Compound	Symmetry	Theory	Result
Rb₃Mg₂Cl₇	#139	r²SCAN+rVV10	effective mass of holes in the a–b plane 4.0 m_e; hole effective mass along the c axis 12 m_e
Rb₈I₃BrCl₄	#166	r²SCAN+rVV10	effective mass of holes in the a–b plane 3.2 m_e
RbLiFe2Cl6	P1	r²SCAN+U+rVV10	valence-band hole effective mass at an angle of 8° to a 4.9 m_e; effective mass of holes at 17° to the c-axis 18 m_e; mh* (17° from b*) 45 m_e
K₃Sm₂YSe₆	#12	r²SCAN+rVV10	b-axis hole effective mass 0.52 m_e; hole effective mass along [100] 0.52 m_e; hole effective mass perpendicular to the ab plane 2.8 m_e
Li₂BrCl	#115	r²SCAN	effective mass of holes in the a–b plane 1.4 m_e; hole effective mass along the c axis 9.8 m_e
Y₇CoI₁₂	#148	r²SCAN+rVV10	effective mass of holes in the a–b plane 3.1 m_e; hole effective mass along the c axis 2.7 m_e
C₄H₅N₃O₄S	#14	r²SCAN+rVV10	valence-band hole effective mass at an angle of 3° to a 1.6 m_e; mh* (3° from c*) 22 m_e; b-axis hole effective mass 23 m_e
C₁₁H₁₂O₅	#1	r²SCAN+rVV10	valence-band hole effective mass at an angle of 3° to a 2.0 m_e; mh* (17° from b*) 9.7 m_e; mh* (22° from c*) 39 m_e
Pb₂(OH)₂BrCl	#8	r²SCAN	hole effective mass along [100] 0.49 m_e; b-axis hole effective mass 3.3 m_e; hole effective mass perpendicular to the ab plane 11 m_e
PbTcO₄Cl	#31	r²SCAN	b-axis hole effective mass 1.5 m_e; hole effective mass along [100] 4.9 m_e; hole effective mass along the c axis 12 m_e
Sr3La2UAs6	C2/m	r²SCAN+rVV10	effective mass of holes at 4° to the bc-plane normal 0.85 m_e; b-axis hole effective mass 1.5 m_e; effective mass of holes at 4° to the c-axis 2.1 m_e
HoMoO₄Br	#2	r²SCAN	hole effective mass along [100] 0.38 m_e